1. D022 Ni3V: GGA-PBE shear modulus 101.9 GPa, Young's modulus 264 GPa
2. BiO3Sb [R-3, #148]: r²SCAN density 7.82 g/cm³, energy above competing phases 134 meV/atom, cohesive energy 3.91 eV/atom
3. AlCs2LiP2 [P-4m2, #115]: HSE calculated least direct gap 1.53 eV
4. CuF3 [R-3c, #167]: r²SCAN energy to give off F2 2.30 eV per molecule, mass that the first step gives off as F2 15.8 %
5. Ca4AuHgCd2 [P4/mmm]: r²SCAN density 6.18 g/cm³, energy above competing phases 14 meV/atom, cohesive energy 2.33 eV/atom, states at Fermi level 0.59 per eV per atom
6. Li2MnCl4 [Cmmm]: r2SCAN+rVV10 volume 19.2 Å³/atom
7. Ge4Pt3Rh5 [Pm, #6]: r²SCAN calculated band gap 0.00 eV
8. Li2TcCl6 [C2]: r²SCAN net moment 0.00 μB/atom